First-principles data

Q: What does rev-vdW-DF2 give for an antiparallel bilayer of CdI2-type ZnBr2 on GaSe in AbbA AcB stacking (site order bottom to top, uppercase = anion, coherently strained layers) (remark: not checked against measurements)?
A: The electrostatic potential step (vacuum above minus below) is 29.9 mV.

Q: What does rev-vdW-DF2 give for a bilayer of PtSSe (S-Pt-Se from the bottom) on PtSe2 in AbC BaC stacking (sites lettered from the bottom, anions in capitals, strained to a common lattice) (remark: not checked against measurements)?
A: The electrostatic potential step (vacuum above minus below) is 354.5 mV, the interlayer shear mode of rigid layers is 19.9 cm-1 and the interlayer breathing mode of rigid layers is 29.5 cm-1.

Task: estimate the HSE06-D3(BJ) on r2SCAN+rVV10 geometries result for an antiparallel MgBr2/GaSe heterobilayer with AbbA AcB stacking (MgBr2 on top) (site order bottom to top, uppercase = anion, coherently strained layers) (remark: not checked against measurements).
Answer: electrostatic potential step (vacuum above minus below) 31.9 mV

Q: What does HSE06-D3(BJ) on r2SCAN+rVV10 geometries give for a bilayer of GaSe-type GaInSe2 (Se-In-Ga-Se from the bottom) on ZrSe2 in AbC AbbA stacking (site order bottom to top, uppercase = anion, coherently strained layers) (remark: not checked against measurements)?
A: The electrostatic potential step (vacuum above minus below) is 312.7 mV.

Q: What does rev-vdW-DF2 give for a bilayer of HfSSe (Se-Hf-S from the bottom) on SnS2 in AbC CaB stacking (site order bottom to top, uppercase = anion, coherently strained layers) (remark: not checked against measurements)?
A: The electrostatic potential step (vacuum above minus below) is -56.6 mV.

Task: estimate the optB86b-vdW result for a parallel bilayer of H-WTe2 on HfS2 in AbC BcB stacking (site order bottom to top, uppercase = anion, coherently strained layers) (remark: not checked against measurements; rough, as the gap is nearly or fully closed).
Answer: electrostatic potential step (vacuum above minus below) 454.5 mV, interlayer shear mode of rigid layers 12.5 cm-1 and interlayer breathing mode of rigid layers 27.5 cm-1

Q: What does HSE06-D3(BJ) on r2SCAN+rVV10 geometries give for a bilayer of GaSe-type Ga2SeTe (Te-Ga-Ga-Se from the bottom) on ZrSe2 midway between AbC AbbA and AbC BccB stacking (site order bottom to top, uppercase = anion, coherently strained layers) (remark: not checked against measurements)?
A: The electrostatic potential step (vacuum above minus below) is -249.7 mV.

Task: estimate the optB86b-vdW result for a bilayer of GaSe-type Ga2SeTe (Se-Ga-Ga-Te from the bottom) on SnSe2 in AbC AccA stacking (site order bottom to top, uppercase = anion, coherently strained layers) (remark: not checked against measurements; rough, as the gap is nearly or fully closed).
Answer: electrostatic potential step (vacuum above minus below) 489.3 mV, interlayer shear mode of rigid layers 14.0 cm-1 and interlayer breathing mode of rigid layers 25.5 cm-1

Task: estimate the optB86b-vdW result for a bilayer of GaSe-type Ga2SSe (Se-Ga-Ga-S from the bottom) on ZrS2 in AbC AbbA stacking (site order bottom to top, uppercase = anion, coherently strained layers) (remark: not checked against measurements).
Answer: electrostatic potential step (vacuum above minus below) -146.2 mV, interlayer shear mode of rigid layers 18.1 cm-1 and interlayer breathing mode of rigid layers 34.1 cm-1

Task: estimate the HSE06-D3(BJ) on r2SCAN+rVV10 geometries result for a bilayer of GaSe-type GaInS2 (S-Ga-In-S from the bottom) midway between AbbA BccB and AbbA CaaC stacking (stacking listed bottom to top, anions in uppercase) (remark: not checked against measurements).
Answer: electrostatic potential step (vacuum above minus below) -827.2 mV

Q: What does optB86b-vdW give for a bilayer of GaSe-type In2SSe (S-In-In-Se from the bottom) in AbbA CaaC stacking (stacking listed bottom to top, anions in uppercase) (remark: not checked against measurements)?
A: The electrostatic potential step (vacuum above minus below) is 395.0 mV, the interlayer shear mode of rigid layers is 13.6 cm-1 and the interlayer breathing mode of rigid layers is 24.6 cm-1.

Q: What does optB86b-vdW give for an antiparallel CdCl2/ZrSe2 heterobilayer with AbC BaC stacking (CdCl2 on top) (site order bottom to top, uppercase = anion, coherently strained layers) (remark: not checked against measurements)?
A: The electrostatic potential step (vacuum above minus below) is 32.5 mV, the interlayer shear mode of rigid layers is 13.2 cm-1 and the interlayer breathing mode of rigid layers is 31.0 cm-1.